Calculated properties

| compound | symmetry | method | volume per atom [A^3/atom] |
|---|---|---|---|
| Co3 Cu2 Ni3 | R-3m | EAM (force field) | 11.4 |